Within DFT-LDA, SrAgIn2Ge (No. 107) is found to have a mean atomic volume of 23.3 Å3/atom.